Formula; Symmetry; System; Theory; Result
Ga₃PAs₂; P3m1; with the lattice vectors of In₃PAs₂; GFN1-xTB (tight binding); "Voigt–Reuss–Hill shear modulus 23.72 GPa; VRH-averaged elastic modulus E 54.98 GPa; second-order elastic constant C11 59.44 GPa; second-order elastic constant C12 12.44 GPa; second-order elastic constant C13 8.65 GPa; second-order elastic constant C33 63.42 GPa"
SnS₂; Fd3̄m; -; PET-OMAD-S+D3(BJ) (machine-learned potential); "Voigt–Reuss–Hill shear modulus 30.28 GPa; VRH-averaged elastic modulus E 74.46 GPa; second-order elastic constant C11 73.61 GPa; second-order elastic constant C12 32.07 GPa; second-order elastic constant C44 38.97 GPa"
Cu5In3; P-6m2; -; SevenNet-0 (machine-learned potential); "Voigt–Reuss–Hill shear modulus 14.76 GPa; VRH-averaged elastic modulus E 42.14 GPa; second-order elastic constant C11 128.8 GPa; second-order elastic constant C12 106.2 GPa; second-order elastic constant C13 68.33 GPa; second-order elastic constant C33 136.8 GPa"
SnTi3S8; P-4; -; DFT-PBEsol; "Voigt–Reuss–Hill shear modulus 10.29 GPa; VRH-averaged elastic modulus E 25.88 GPa; second-order elastic constant C11 27.73 GPa; second-order elastic constant C12 6.08 GPa; second-order elastic constant C13 16.59 GPa"